DFT results

- substitutional F at the O site in a-InGaZnO with In:Ga:Zn = 1:1:2, at an O site originally bonded to Ga at 1.90 Å, Zn at 2.08 Å, In at 2.09 Å, Zn at 2.25 Å: HISS (remark: a learned potential made the glass; not checked against measurements; one site in one model; includes a lasting rearrangement of the glass) Fermi level, counted upwards from the conduction band minimum, at which the ion takes two electrons and parts into a neutral O vacancy and a distant ion (charge +1) -0.49 eV
- hafnon (hafnium orthosilicate), substitutional palladium on the silicon site (PdSi): r²SCAN with HSE06 band edges (remark: the carriers may be the host's own; a charge may not be stable) highest stable charge 2 e
- amorphous Y2Si2O7, reaction Si-O + NH3 → Si-NH2 + H-O of one molecule with one Si-O bond, at one 1.65 Å bond picked for a low product, with the attacked Si bonded to 4 O, and the leaving O to 1 Si and 2 Y at angles of 92° and 122° to the bond, at the transition state: r²SCAN+rVV10 (remark: a learned potential made the glass; other bonds change too) distance from the attacked Si to the leaving O 2.08 Å, distance from the attacked Si to the molecule's N 1.84 Å, distance from the molecule's N to the transferred H 1.04 Å, distance from the leaving O to the transferred H 1.67 Å
- amorphous InGaZnO_x (In/Ga/Zn molar ratio 2/3/1), O atom (neighbours Zn at 1.89 Å (which has 4 O), Ga at 2.06 Å (5 O), In at 2.12 Å (6 O), In at 2.14 Å (6 O)), defect-free, quenched sample 1, rearranged to a lower form, 1 eV broadening, energy scale calibrated to ZnO's measured peak: r²SCAN with a full core hole (remark: not checked against measurements; a learned potential made the glass) peak cross-section of the O K-edge absorption (1st of 4 peaks) 1.06 Mb, peak cross-section of the O K-edge absorption (2nd of 4 peaks) 0.73 Mb, peak cross-section of the O K-edge absorption (3rd of 4 peaks) 0.82 Mb, peak cross-section of the O K-edge absorption (4th of 4 peaks) 0.66 Mb
- fluorinated monoclinic ZrO2(-111), with 18.0 F per nm², reaction Zr* + 4 F* + 3 H2(g) → Zr vacancy + ZrH3F(g) + 3 HF(g) at a top Zr atom (originally bonded to 6 F; already out on the surface, 6.4 Å from its lattice site), in a rebuilt form of the surface, 1.33 nm² cell: r²SCAN+rVV10 (remark: this method missed its lab check on which materials etch; the surface has many rebuilt forms, and lower ones may exist; the surface is metastable, as it has a lower form) overall reaction energy per atom removed 9.63 eV
- wurtzite GaN [P63mc], Rh on Ga's site, charge +1, spin 1/2, about C1 symmetry, nucleus: Rh with 4 N at 1.95 to 2.00 Å, part of the defect and with the most spin: HSE06 hybrid DFT (remark: transition-metal guests' couplings missed their lab check; the orbital term is left out, and may be large) isotropic ¹⁰³Rh hyperfine coupling a 40.1 MHz, axial ¹⁰³Rh hyperfine coupling b (A∥ = a + 2b) 21.2 MHz
- short-circuited Al(111)/wurtzite Al0.67Sc0.33N(0001)/Al(111) capacitor, 8 cation planes thick, ordered alloy with zigzag chains of the rarer cation, fcc Al strained to fit the film, abrupt single-domain model, polarized from bottom to top, with one N vacancy in the layer of cation plane 3 from the bottom, one per 55 Å², neutral cell, planes counted from the interface that the polarization points away from: r²SCAN+rVV10 (remark: not checked against measurements; an electrode reconstructed) defect-induced band shift relative to the Fermi level in cation plane 7 -0.12 eV, defect-induced band shift relative to the Fermi level in cation plane 8 -0.02 eV
- Si0.5Ge0.5(100) surface with OH on the dimer Si and H on the dimer Ge, in a zigzag pattern along each row, band of the bend of OH bonded to Si (mixed with the Si-O stretch of OH bonded to Si; motion of the slab's own bonds; one mode per cell) at the reacting site before the step O-H* + Hf(NMe2)4 → O-Hf(NMe2)3* + HNMe2, 1.2 nm² cell: r²SCAN+rVV10 (remark: one random arrangement of the alloy) share of the named motion in the band 39 %
- c-silicon, chromium–indium defect pair (Cr_{i}–In_{Si}), charge 0, spin 5/2, about C3v symmetry, nucleus: Si with 4 Si at 2.35 to 2.36 Å, 4.52 Å from the atom with the most spin, mean of 3 alike: r²SCAN on HSE06 geometries net spin on the atom (in its Voronoi cell) 0.009 electrons
- amorphous oxide of In and Ga in the atomic ratio 2:1, O atom (bonded to 4 In at 2.12 to 2.25 Å), defect-free, quenched sample 3: HSE06 on r²SCAN geometries (remark: such values missed their lab check; a learned potential made the glass; the sign means little, as η is near 1) quadrupole coupling C_Q of ¹⁷O 2.82 MHz
- 2H-aluminum nitride, vacancy–silicon defect pair (VN–SiAl), net spin 0 μB at charge -2 and 1 μB at charge -3: HSE06 hybrid DFT (remark: one charge is never the lowest (negative U); such energies were too low in their lab check) vertical photoionization energy (electron release from charge -3) 1.52 eV, vertical emission energy if radiative (hole capture at charge -3) 4.07 eV
- bare monoclinic HfO2(001), ordered monolayer of the thiol C11H22S (R-SH → RS* + H*, R = undec-10-enyl, H* on a surface anion): optB88-vdW on rev-vdW-DF2 geometries (remark: not checked against measurements; the surface may rebuild to a lower form; a small difference, which magnifies errors; at one density or more, includes a rearrangement of the surface) reaction energy per added molecule (on going from 2.53 to 3.79 per nm², negative if favourable) -2.6 eV
- O vacancy near the SiO2/strained-Si0.5Ge0.5(001) interface, strain set by Si, 2.0 Å into the amorphous SiO2 from interface 1, total charge 0, reaction: Si-Si + H2 → Si-H + H-Si: r²SCAN + transition-state theory with a kT/h prefactor (remark: one path at one site in one model; may include a change elsewhere in the stack; not checked against measurements) log10 of the zero-point-corrected forward rate per second (at 125 °C) -9.6, log10 of the zero-point-corrected forward rate per second (at 400 °C) -0.2, log10 of the zero-point-corrected reverse rate per second (at 125 °C) -15.5, log10 of the zero-point-corrected reverse rate per second (at 400 °C) -3.7
- inverse spinel zinc orthostannate [P4122], phosphorus interstitial (P_{i}), in the growth that favours it most, with chemical potentials relative to the elements of -1.92 eV for P: r²SCAN with HSE06 band edges (remark: a lower state may be missing; an unsure finite-size correction; not checked against measurements) formation energy with Fermi level at valence band top (charge +5) -7.13 eV, formation energy with Fermi level at valence band top (charge +3) -3.24 eV, formation energy with Fermi level in mid gap 1.05 eV
- dissociation of adsorbed SiHCl3 into SiHCl2* and Cl* on Si-terminated CoSi2(111) bearing 3.4 acetylacetonate per nm², 1.49 nm² cell, acac: acetylacetonate: harmonic transition-state theory on rev-vdW-DF2 (remark: this method missed its lab check on clean surfaces' barriers; the layer rearranges into a lower form than its reference; the layer has a lower arrangement that the search missed; the barrier may be too high, as the path starts above the reactants' lowest state; counts from the reactant's rearranged layer; the top may be too high, as its layer is in a higher form than the reactant's; the barrier may be too low, as DFT didn't follow the whole path) log10 of the forward rate constant in s⁻¹ (200 °C) -6.8, log10 of the forward rate constant in s⁻¹ (300 °C) -3.3, log10 of the forward rate constant in s⁻¹ (400 °C) -0.9
- h-boron nitride [P63/mmc], hydrogen–carbon defect pair (H_{i}–C_{N}), at the measured lattice, charge -1, spin 1/2, about C3v symmetry, nucleus: B with 3 N at 1.48 Å and 1 H at 1.55 Å, 1.55 Å from the atom with the most spin: HSE06 hybrid DFT (remark: this charge is never the stable one; in a test radical the isotropic part was over 25% off the all-electron value) principal ¹¹B hyperfine value (smallest in size) 49.4 MHz, principal ¹¹B hyperfine value (middle in size) 49.4 MHz, principal ¹¹B hyperfine value (largest in size) 114 MHz, core-polarization part of the isotropic ¹¹B hyperfine coupling -27.2 MHz
- single Sb adatom on the W(110) surface: r²SCAN+rVV10 distance to the nearest W atom (at the easiest hop's saddle) 2.68 Å, height above the clean surface's outermost atom (at the easiest hop's saddle) 2.27 Å, Bader charge (at the easiest hop's saddle) -0.25 e, magnitude of its Hirshfeld spin moment (at the easiest hop's saddle) 0.00 μB
- amorphous InGaZnO_x (In/Ga/Zn molar ratio 1/2/1), Ga atom (bonded to 4 O; 3.05 Å from the defect) at an O vacancy holding one H (charge +1; as H on metal; the missing O was bonded to 1 In and 2 Ga; nearest metals Ga at 1.8 Å, In at 2.3 Å, Zn at 2.8 Å, Zn at 2.8 Å and Zn at 3.1 Å): r2SCAN meta-GGA (remark: not checked against measurements; a learned potential made the glass; without the cell's charged background, about 0.2 eV higher per unit of positive charge; with the core hole its sign may differ) initial-state Ga 1s binding-energy shift (relative to its element's mean in the defect-free film) -0.12 eV, initial-state Ga 1s binding-energy shift (relative to the same atom without the defect) 0.06 eV
- O interstitial in amorphous In-Ga-O (In:Ga = 3:1): DD-PBE0 (remark: a learned potential made the glass; not checked against measurements; it may sooner change its charge at most sites; a lower hop is often missed) standard deviation over sites of the lowest single-hop barrier (charge 0, the O-O bond passes to another pair of O) 0.15 eV
- amorphous InGaZnO_x (In/Ga/Zn molar ratio 1/4/1), Ga atom (bonded to 4 O; 2.69 Å from the defect) at an O vacancy holding one H (charge -1; as H on metal; the missing O was bonded to 2 Ga and 1 Zn; nearest metals Ga at 1.5 Å, Ga at 1.5 Å, Zn at 2.1 Å, Zn at 3.5 Å and Zn at 3.6 Å): HSE06 on r²SCAN geometries (remark: such values missed their lab check; a learned potential made the glass; metals trap two of the electrons, and in HSE06 such forms are almost never as stable as charge +1) quadrupole coupling C_Q of ⁷¹Ga 22.5 MHz
- interstitial oxygen in amorphous indium gallium zinc oxide (In:Ga:Zn = 4:2:3), at a site where it rests at charge 0 as a peroxide ion, with O bonded to In at 2.14 Å, In at 2.25 Å, In at 2.34 Å, and O bonded to In at 2.15 Å: DD-PBE0 (remark: a learned potential made the glass; not checked against measurements, and a related check on crystals missed; a single hole may be bound too weakly; one site in one model) transition level below conduction band (0/-1) 0.61 eV, transition level above valence band (0/-1) 2.45 eV
- amorphous oxide of In and Zn in the atomic ratio 1:2, Zn atom (bonded to 4 O; 3.36 Å from the defect) at interstitial H (charge -1; as H on metal; nearest metals In at 1.9 Å, Zn at 2.0 Å, In at 2.2 Å, In at 3.2 Å and In at 3.2 Å): r2SCAN meta-GGA (remark: such values missed their lab check; a learned potential made the glass; usually not the lowest form at this charge) quadrupole coupling C_Q of ⁶⁷Zn -25.3 MHz, field-gradient asymmetry η 0.22
- monoclinic zirconium dioxide, scandium–niobium defect pair (ScZr–NbZr), charge +1, spin 1/2, about C1 symmetry, nucleus: O with 2 Zr at 2.18 to 2.26 Å and 1 Sc at 2.20 Å, with the most spin: HSE06 hybrid DFT (remark: a lower, rearranged state exists) isotropic ¹⁷O hyperfine coupling a -44.1 MHz, axial ¹⁷O hyperfine coupling b (A∥ = a + 2b) -123 MHz, quadrupole coupling eQVzz/h of ¹⁷O -14.6 MHz, field-gradient asymmetry η 0.10, net spin on the atom (in its Voronoi cell) 0.834 electrons, net s spin on the atom (in its PAW sphere) 0.012 electrons
- dissociation of adsorbed CH3CH(CH3)NCHCHNC(CH2)CH3 into CH3C(CH2)NCHCHNC(CH3)CH3* and H* on Al-terminated NiAl(100): harmonic transition-state theory on r²SCAN+rVV10//rev-vdW-DF2 (remark: the same calculation in rev-vdW-DF2 missed its lab check on barriers) log10 of the forward rate constant in s⁻¹ (200 °C) 8.7, log10 of the forward rate constant in s⁻¹ (300 °C) 9.5, log10 of the forward rate constant in s⁻¹ (400 °C) 10.0, log10 of the backward rate constant in s⁻¹ (300 °C, per site at unit coverages) 6.2, log10 of the reaction probability per collision from the gas (300 °C) 0.0